Computed values

Calculations on CNTi2 (P4/mmm, tetragonal) with GFN1-xTB (tight binding) yield a mixing enthalpy with respect to Fm-3m TiC and Fm-3m TiN of -57.29 meV per atom.